We ran r²SCAN on a Rh2 Si1(001) slab (Pnma) (Co2Si-type, b < a < c convention, 22.1 Å slab, 1×1-relaxed, 0.80 Å spacing between the planes at the cut, Rh outermost on both faces, Si site 0.57 Å below the outermost atom) (remark: r2SCAN probably overstates the clean faces' magnetism) and found that its atomic displacement along the outward surface normal from the bulk-truncated position is -0.08 Å, its lateral displacement relative to the bulk-terminated position is 0.02 Å, its net Bader charge is 0.99 e and its shortest silicon-rhodium distance is 2.375 Å. When the gas-phase protolysis MoOCl2F2 + HF → MoOClF3 + HCl is calculated with ωB97X-D3(BJ), the ΔS_rxn at 298 K and 1 bar is 8.0 J/(mol K) and the change in zero-point energy on reaction is -3.8 kJ/mol.